Calculated properties

At the ωB97M-V//ωB97X-D3(BJ) level, the gas-phase dissociation In(allyl)3⁻ → In(allyl)2⁻ + allyl (remark: not checked against measurements) shows a dissociation energy at 0 K of 1.05 eV.

At the ωB97M-V//ωB97X-D3(BJ) level, the breakup of the free negative ion NbFCl⁻ into NbF⁻ and Cl fragments (remark: not checked against measurements; a ground state's spin is unsure) shows a dissociation energy at 0 K of 5.43 eV.

According to ωB97M-V//ωB97X-D3(BJ), loss of F⁻ from gaseous CoF₂Cl⁻ to give CoFCl (remark: not checked against measurements) has a dissociation energy at 0 K of 3.68 eV.

According to ωB97M-V//ωB97X-D3(BJ), the gas-phase dissociation Mo(OAc)3⁺ → Mo(OAc)2 + OAc⁺ (rearranged) (remark: not checked against measurements) has a dissociation energy at 0 K of 4.64 eV.

According to ωB97M-V//ωB97X-D3(BJ), the gas-phase dissociation Sn(CH2SiMe3)Cl3⁻ → SnCl3⁻ + CH2SiMe3 (remark: not checked against measurements) has a dissociation energy at 0 K of 0.71 eV.

According to ωB97M-V//ωB97X-D3(BJ), the gas-phase dissociation AsClBr⁺ → AsBr⁺ + Cl (remark: not checked against measurements) has a dissociation energy at 0 K of 3.34 eV.

At the ωB97M-V//ωB97X-D3(BJ) level, the gas-phase dissociation InMe(OH)⁻ → InMe⁻ + OH (remark: not checked against measurements) shows a dissociation energy at 0 K of 3.98 eV.

According to ωB97M-V//ωB97X-D3(BJ), bond scission of SO⁺ in vacuum leading to separated S⁺ and O (remark: not checked against measurements) has a dissociation energy at 0 K of 5.49 eV.

According to ωB97M-V//ωB97X-D3(BJ), formation of the Cl⁺ fragment ion from gaseous C₂HCl₃⁺ by neutral loss of CHClCCl (parent molecule: trichloroethylene) (remark: not checked against measurements) has a dissociation energy at 0 K of 7.64 eV.

According to ωB97M-V//ωB97X-D3(BJ), formation of the F⁺ fragment ion from gaseous ReOF₄⁺ by neutral loss of ReOF₃ (remark: not checked against measurements) has a dissociation energy at 0 K of 11.40 eV.

At the ωB97M-V//ωB97X-D3(BJ) level, the gas-phase dissociation BEtCl⁺ → BCl + C2H5⁺ (remark: not checked against measurements) shows a dissociation energy at 0 K of 4.10 eV.

According to ωB97M-V//ωB97X-D3(BJ), the gas-phase dissociation SF5Br⁺ → SF5 + Br⁺ (remark: not checked against measurements) has a dissociation energy at 0 K of 2.57 eV.